{"compound": "zinc-blende InP", "space_group": "F-43m", "system": "Ge on P's site, charge 0, spin 1/2, about C1 symmetry, nucleus: P with 4 In at 2.55 to 2.57 Å, 4.25 Å from the atom with the most spin", "method": "PBEsol on HSE06 geometries", "remark": "sensitive to the k-mesh", "∫(ρ↑ − ρ↓) dV over the atom's Voronoi cell [electrons]": 0.038}
{"compound": "(OH + H)/AlN(10-10) at full coverage (one OH atop each surface Al, one H atop each surface N)", "system": "band of the N-H stretch of weakly hydrogen-bonded NH bonded to three Al (2 modes per cell) at the reacting site before the step O-H* + MoO2Cl2 → O-MoO2Cl* + HCl, simulation cell of 0.9 nm²", "method": "rev-vdW-DF2", "average bond length for the stretching mode [Å]": 1.038}
{"compound": "short-circuited Cr(110)/ZrO2(001)/Cr(110) capacitor with a polar Pca2_1 film", "system": "monodomain film of 8 cation layers, body-centered cubic chromium strained to match it, abrupt interfaces, cubic fluorite as the nonpolar reference", "method": "LDA on r2SCAN+rVV10 geometries", "remark": "not checked against measurements", "electric field across the film thickness (negative when opposing the polarisation) [MV/cm]": -0.8}
{"compound": "adsorbed Pd4 cluster on the basal plane of monolayer 1T-HfS2", "system": "unreacted on the surface", "method": "rev-vdW-DF2", "remark": "the same calculation in r2SCAN+rVV10 missed its lab check", "energy of the non-flat (heaped or upright) geometry referenced to the flat-lying geometry [eV]": 1.23}
{"compound": "amorphous In-Ga-Zn oxide (In:Ga:Zn = 4:1:1)", "system": "O atom (bonded to 2 In and 1 Ga at 1.84 to 2.17 Å) (the higher in coupling of 2 such), defect-free, quenched sample 6", "method": "HSE06 on r2SCAN geometries", "remark": "such values missed their lab check; a learned potential made the glass", "¹⁷O C_Q [MHz]": 6.16}
{"compound": "cubic InAl3P4", "space_group": "P-43m, cubic", "system": "point defect Pd(i), atomically ordered alloy, growth limit most favourable to defect formation, palladium chemical potential of -0.79 eV measured from the element", "method": "r2SCAN with HSE06 band edges", "remark": "a lower state may be missing; not checked against measurements", "defect formation energy of the +2 charge state for EF at the valence band edge [eV]": 1.32, "defect formation energy of the +1 charge state for EF at the valence band edge [eV]": 1.21, "defect formation energy of the 0 charge state for EF at the valence band edge [eV]": 1.50, "formation energy ΔEf with the Fermi level at the center of the bandgap [eV]": 1.50}
{"compound": "monoclinic ZrO2", "space_group": "P21/c", "system": "Nb on Zr's site, charge -1, spin 1, about C1 symmetry, nucleus: O with 3 Zr at 2.14 to 2.22 Å and 1 Nb at 2.27 Å, 2.27 Å from the atom with the most spin", "method": "PBEsol on HSE06 geometries", "isotropic part of the ¹⁷O hyperfine tensor [MHz]": 1.90, "axial component of the ¹⁷O hyperfine tensor, (A∥ − A_iso)/2 [MHz]": 1.00, "¹⁷O CQ [MHz]": -1.33, "∫(ρ↑ − ρ↓) dV over the atom's Voronoi cell [electrons]": 0.046}
{"compound": "non-crystalline In–Ga–Zn oxide with [In]:[Ga]:[Zn] = 1:1:4", "system": "O atom (bonded to 1 Ga and 2 Zn at 1.83 to 1.96 Å) (the lower in coupling of 2 such), no defects, quench #5", "method": "HSE06 on r2SCAN geometries", "remark": "such values missed their lab check; a learned potential made the glass", "¹⁷O C_Q [MHz]": 4.92}